compound	case	functional	remark	result
O-covered TiN(111) (1 ML O in the sites the next N layer would occupy), 1/3 of the O carrying H	butanal adsorbed, slab cell with a surface area of 0.93 nm²	transition-state theory on rev-vdW-DF2//r²SCAN+rVV10	not checked against measurements	activation energy for molecular desorption from the Arrhenius equation at 250 °C 0.59 eV; base-10 logarithm of the rate constant for desorption of the intact molecule in s⁻¹ at 150 °C 10.3; base-10 logarithm of the rate constant for desorption of the intact molecule in s⁻¹ at 250 °C 11.6; base-10 logarithm of the rate constant for desorption of the intact molecule in s⁻¹ at 350 °C 12.5; base-10 logarithm of the rate constant for desorption of the intact molecule in s⁻¹ at 450 °C 13.2
amorphous HfO2 with 6.7 OH per nm²	dichlorobis(cyclopentadienyl)hafnium adsorbed on a full inhibitor layer of butanethiol (bound by BuSH + OH* → C4H9S* + H2O; 3.3 per nm²), 1.19 nm² cell	transition-state theory on HSE06-D3(BJ)//r²SCAN+rVV10	not checked against measurements; one patch of a glass that a learned potential made; with estimated vibrations	activation energy for molecular desorption from the Arrhenius equation at 250 °C 0.80 eV; base-10 logarithm of the rate constant for desorption of the intact molecule in s⁻¹ at 150 °C 8.1; base-10 logarithm of the rate constant for desorption of the intact molecule in s⁻¹ at 250 °C 9.9; base-10 logarithm of the rate constant for desorption of the intact molecule in s⁻¹ at 350 °C 11.2